formula; system; method; remark; result
clean W(110); "reaction [C4H9S]* + HfCp2Cl2 → Cl* + [C4H9S]Hf(C5H5)2Cl (HfCp2Cl2 = dichlorobis(cyclopentadienyl)hafnium) at a full inhibitor layer of butanethiol (bound by BuSH → C4H9S* + ½ H2; 6.1 per nm²), 1.48 nm² supercell"; optB88-vdW//r2SCAN+rVV10; "not checked against measurements; an inhibitor lifts off the surface, over an unknown barrier; from a constrained structure, not a true saddle"; "ΔETS (vs. separated reactants) 5.56 eV; transition-state energy relative to the adsorbed state 6.08 eV"
a-HfO₂ with a surface OH coverage of 6.7 per nm²; "reaction [C6H6N]* + HfCpCl3 → Cl* + [C6H6N]Hf(C5H5)Cl2 (HfCpCl3 = trichloro(cyclopentadienyl)hafnium) at a full inhibitor layer of aniline (bound by aniline + OH* → C6H6N* + H2O; 4.2 per nm²), less one molecule per cell,, 1.19 nm² supercell"; ωB97M-V//r2SCAN+rVV10; "not checked against measurements; from a constrained structure, not a true saddle; one patch of a glass that a learned potential made"; "ΔETS (vs. separated reactants) -0.13 eV; transition-state energy relative to the adsorbed state 0.82 eV"
clean Ru(0001); "reaction Hf(NMe2)4 → C8H23HfN4* + H* (by C-H scission; Hf(NMe2)4 = tetrakis(dimethylamido)hafnium) at a full inhibitor layer of 1,2-ethanedithiol (bound by ethanedithiol → C2H5S2* + ½ H2; 3.2 per nm²), less one molecule per cell,, 1.57 nm² supercell"; r2SCAN+rVV10; not checked against measurements; "ΔETS (vs. separated reactants) -0.28 eV; transition-state energy relative to the adsorbed state 0.86 eV; ΔETS = ETS(with inhibitor) − ETS(without inhibitor), best site on each surface 3.29 eV; ΔE, separated reactants → adsorbed products -1.20 eV"
clean Cu(111); reaction Mo(PhEt)2 → MoC8H10* + C8H10* (Mo(PhEt)2 = bis(ethylbenzene)molybdenum), 1.48 nm² supercell; optB88-vdW//r2SCAN+rVV10; "r2SCAN+rVV10 missed its lab check on barriers; a structure isn't fully relaxed; the path was followed in a higher electronic state; the saddle may be that of another motion"; ΔETS (vs. separated reactants) 0.00 eV
bare (100) face of TiN; "reaction [CH3O]* + Ru(chd)(CO)3 → [CH3O]Ru(chd)(CO)2* + CO (Ru(chd)(CO)3 = tricarbonyl(1,3-cyclohexadiene)ruthenium) at a full inhibitor layer of trimethoxy(propyl)silane (bound by Si(nPr)(OMe)3 → SiC5H13O2* + CH3O*; 1.7 per nm²), less one molecule per cell,, 1.78 nm² supercell"; rev-vdW-DF2//r2SCAN+rVV10; "not checked against measurements; a spectator ligand has slipped on or left its metal"; "ΔETS (vs. separated reactants) 2.12 eV; transition-state energy relative to the adsorbed state 2.76 eV; ΔE, separated reactants → adsorbed products 1.60 eV; energy of the separated products relative to the separated reactants 1.72 eV"